Simulation summary

formula & symmetry & functional & result \\
\hline
zircon-type scandium orthoarsenate & I4_1/amd & HSE06 & magnetic moment per atom 0.00 μ_B/atom \\
orthorhombic YAg4Si2 & Cmmm & r2SCAN & calculated band gap 0.00 eV \\